When the reaction MoOCl4 → MoOCl3* + Cl* at a full inhibitor layer of aniline (bound by aniline → C6H6N* + ½ H2; 2.7 per nm²), less one molecule per cell, on clean W(110) (lateral cell area 1.48 nm², under 10 Pa of gas) is calculated with transition-state theory on optB88-vdW//r2SCAN+rVV10 (remark: not checked against measurements; from a constrained structure, not a true saddle; with estimated vibrations), the Arrhenius Ea of the reaction from the adsorbed state at 400 °C is 0.55 eV, the log10 of the first-order rate constant for reaction of the adsorbed species, in s⁻¹, at 400 °C is 9.1, the log kb (base 10, backward reaction, s⁻¹) at 400 °C is 10.0 and the log10 of the forward rate per site in s⁻¹ at 400 °C, ignoring the reverse reaction is 4.1.

We ran transition-state theory on r2SCAN+rVV10 on the reaction Ru(tmm)(CO)3 → C7H5O3Ru* + H* (by C-H scission; Ru(tmm)(CO)3 = tricarbonyl(trimethylenemethane)ruthenium) on bare Cu(100) (1.01 nm² cell, gas at 10 Pa) (remark: this method missed its lab check on sticking probabilities) and found that its log kb (base 10, backward reaction, s⁻¹) at 250 °C is 7.2 and its log10 γ (γ = reaction probability per collision) at 250 °C is -0.1.